DFT results

At the DD-PBE0 on HSE06 geometries level, Ti_Hf in hafnon (HfSiO4) (charge -2, spin 1, about Cs symmetry, nucleus: Hf with 8 O at 2.06 to 2.36 Å, 3.51 Å from the atom with the most spin) shows a spin density integrated over the atom's Voronoi cell of 0.004 electrons.
At the r2SCAN on HSE06 geometries level, Ta_i in 4H-SiC (space group P63mc, #186) (4H polytype, charge +2, spin 1/2, about Cs symmetry, nucleus: C with 4 Si at 1.86 to 2.06 Å and 1 Ta at 2.19 Å, 2.19 Å from the atom with the most spin, mean of 2 alike) shows a spin density integrated over the atom's Voronoi cell of 0.061 electrons.
At the DD-PBE0 on HSE06 geometries level, the N_O-N_O complex in tetragonal rutile SnO2 (charge +2, spin 1, about C1 symmetry, nucleus: Sn with 5 O at 2.01 to 2.06 Å and 1 N at 2.34 Å, 2.34 Å from the atom with the most spin) shows a spin density integrated over the atom's Voronoi cell of 0.033 electrons.
At the PBEsol on HSE06 geometries level, Co on La's site in hexagonal La2O3 (space group P-3m1) (charge +1, spin 5/2, about C3v symmetry, nucleus: Co with 4 O at 1.79 to 1.84 Å, part of the defect and with the most spin) shows a spin density integrated over the atom's Voronoi cell of 3.001 electrons.
At the DD-PBE0 on HSE06 geometries level, the Zr_Hf-C_O complex in monoclinic HfO2 (charge +1, spin 1/2, on the O site with 3 Hf at a mean 2.08 Å, about C1 symmetry, nucleus: Hf with 7 O at 2.04 to 2.24 Å, 3.14 Å from the atom with the most spin) shows a spin density integrated over the atom's Voronoi cell of 0.010 electrons.
At the r2SCAN on HSE06 geometries level, the Hf_Zr-C_O complex in baddeleyite (ZrO2) (charge -1, spin 1/2, on the O site with 4 Zr at a mean 2.21 Å, about C1 symmetry, nucleus: C with 3 Zr at 2.17 to 2.27 Å and 1 Hf at 2.23 Å, part of the defect and with the most spin) (remark: this charge is never the stable one) shows a spin density integrated over the atom's Voronoi cell of 0.683 electrons.
According to r2SCAN on HSE06 geometries, the W_Hf-Ga_Hf complex in ordered Hf0.5Zr0.5O2 (space group Pc, #7) (polar orthorhombic phase, Hf and Zr in alternate (001) planes, charge 0, spin 1/2, about C1 symmetry, nucleus: Hf with 7 O at 2.02 to 2.27 Å, 3.77 Å from the atom with the most spin) has a spin density integrated over the atom's Voronoi cell of 0.004 electrons.
At the r2SCAN on HSE06 geometries level, vanadium on the Si site in zinc-blende Si0.5Ge0.5 (an ordered alloy, charge -1, spin 1, about Td symmetry, nucleus: Si with 4 Ge at 2.39 to 2.41 Å, 3.94 Å from the atom with the most spin, mean of 12 alike) shows a spin density integrated over the atom's Voronoi cell of 0.003 electrons.
At the PBEsol on HSE06 geometries level, the Zr_Al-Si_Al complex in w-AlN (charge +1, spin 1/2, about C1 symmetry, nucleus: Zr with 5 N at 2.03 to 2.73 Å, part of the defect and with the most spin) shows a spin density integrated over the atom's Voronoi cell of 0.537 electrons.
According to r2SCAN on HSE06 geometries, Hf on Si's site next to N on O's site in alpha-quartz SiO2 (space group P3221) (charge +2, spin 1/2, about C1 symmetry, nucleus: Hf with 5 O at 1.87 to 2.47 Å and 1 N at 2.15 Å, part of the defect, 2.15 Å from the atom with the most spin) has a spin density integrated over the atom's Voronoi cell of 0.004 electrons.
According to PBEsol on HSE06 geometries, the Co_i-Sn_Si complex in diamond cubic Si (charge +1, spin 1, about C2v symmetry, nucleus: Sn with 4 Si at 2.52 to 2.57 Å and 1 Co at 2.85 Å, part of the defect, 2.85 Å from the atom with the most spin) has a spin density integrated over the atom's Voronoi cell of 0.005 electrons.
At the PBEsol on HSE06 geometries level, Zr_Ga in ZB GaAs (charge 0, spin 1/2, about D2 symmetry, nucleus: Ga with 4 As at 2.44 to 2.45 Å, 8.04 Å from the atom with the most spin, mean of 4 alike) shows a spin density integrated over the atom's Voronoi cell of 0.002 electrons.
According to PBEsol on HSE06 geometries, Ni_Ti in anatase TiO2 (charge -2, spin 1, about D2d symmetry, nucleus: Ti with 6 O at 1.86 to 2.03 Å, 2.99 Å from the atom with the most spin, mean of 4 alike) has a spin density integrated over the atom's Voronoi cell of 0.004 electrons.